crystal, space group, case, method, result, measured
NbNa6PS8, F-43m, -, r²SCAN, density 1.34 g/cm³; energy above competing phases 60 meV/atom; cohesive energy 3.62 eV/atom, -
PdYAs, P-62m, -, GGA-PBE, density 7.66 g/cm³; energy above competing phases 9 meV/atom; cohesive energy 4.82 eV/atom; states at Fermi level 0.12 per eV per atom, -
HfZnF6, R-3, -, GGA-PBE, density 4.48 g/cm³; energy above competing phases -44 meV/atom; cohesive energy 5.04 eV/atom, -
K2AgVS4, Fddd, no spin, r²SCAN+rVV10, density 2.99 g/cm³; cohesive energy 3.89 eV/atom, -
TiThO4, I4_1/a, -, r²SCAN, density 7.27 g/cm³; energy above competing phases 17 meV/atom; cohesive energy 7.39 eV/atom, -
Cs2O, I422, -, GGA-PBE, density 4.95 g/cm³; energy above competing phases 197 meV/atom; cohesive energy 2.30 eV/atom, "Cs2O (R-3m): density = 4.65 g/cm³; Cs2O (hexagonal, R-3m): cohesive energy = 2.4995 eV per atom (0 K)"
Ni12Mg2P7, P-6, -, r²SCAN, density 6.52 g/cm³; energy above competing phases -4 meV/atom; cohesive energy 4.53 eV/atom; states at Fermi level 0.64 per eV per atom, -
MoRuP, P-62m, -, r²SCAN, density 9.32 g/cm³; energy above competing phases 43 meV/atom; cohesive energy 5.62 eV/atom; states at Fermi level 0.63 per eV per atom, -
CuBiP2Se6, P-31c, -, r²SCAN+rVV10, density 5.45 g/cm³; energy above competing phases 18 meV/atom; cohesive energy 3.21 eV/atom, -
Pt2CeCa, Fm-3m, -, GGA-PBE, density 10.70 g/cm³; energy above competing phases 36 meV/atom; cohesive energy 5.28 eV/atom; states at Fermi level 2.20 per eV per atom, -
SnCs2O3, Cmcm, -, r²SCAN, density 5.60 g/cm³; energy above competing phases -68 meV/atom; cohesive energy 3.94 eV/atom, -
Co5O8, F-43m, -, r²SCAN+rVV10, density 5.64 g/cm³; energy above competing phases 73 meV/atom; cohesive energy 4.93 eV/atom; states at Fermi level 0.76 per eV per atom, -